Computed values

Si(100)-(2×1), with one Cl on each dimer atom, etch step (*Si)2(*SiCl)SiCl + HF(g) → (*Si)2(*SiCl)SiF + HCl(g) (HF replacing Cl), 1.18 nm² cell by transition-state theory on RPBE//r2SCAN+rVV10 (remark: r2SCAN+rVV10 missed its lab check on barriers) => decadic logarithm of the barrier-crossing frequency per vacant site in s⁻¹ from the gas at 1 Torr and 25 °C -17.1, decadic logarithm of the barrier-crossing frequency per vacant site in s⁻¹ from the gas at 1 Torr and 250 °C -8.5, decadic logarithm of the barrier-crossing frequency per vacant site in s⁻¹ from the gas at 1 Torr and 600 °C -3.8